DFT results

compound; symmetry; functional; remark; energy of mixing from ScRu and ScAl in the Pm-3m structure [meV/atom]
Al1 Ru1 Sc2; P4/mmm; DFT-r2SCAN; doubtful: the cell and its end members may not have kept one structure; -47.17